- tetragonal HfO<sub>2</sub> in P42/nmc with La at 3.12% and Al at 3.12% of the cation sites and O vacancies at 1.56% of the O sites for charge neutrality, stress-free, Hf<sub>30</sub>LaAlO<sub>63</sub> SQS supercell, one configuration: PBEsol (remark: not checked against measurements; the tetragonal cell is distorted, and is tetragonal only on average) tr(ε<sub>∞</sub>)/3 5.12
- gaseous SiH3(NHMe)⁺, doublet, cation of: (methylamino)silane: ωB97X-D3(BJ) Hirshfeld atomic charge of Si 0.51 e, minimum Hirshfeld atomic charge among terminal H atoms on the central Si -0.02 e, highest Hirshfeld charge on a terminal H atom bonded to the central Si -0.01 e, Hirshfeld charge on the methylamido ligand 0.54 e, Hirshfeld spin population on the Si atom 0.04, minimum Hirshfeld spin population ρ<sub>s</sub> among H atoms bonded only to the central Si 0.01